Within r²SCAN, the Y-Pd-Cu-Ga compound Y2PdCu4Ga3 (P-4m2, no. 115) is found to have an optical absorption per unit volume of a small spherical particle in water between 400 and 700 nm of 30 μm²/μm³ and an optical absorption per unit volume of a small spherical particle in water between 700 and 1350 nm of 3.0 μm²/μm³.